crystal  case  method  lowest optical phonon at the zone centre (negative if imaginary) [cm⁻¹]
hexagonal cadmium selenide  -2.4% equibiaxial strain in (0001)  DFT (PBE)  29.62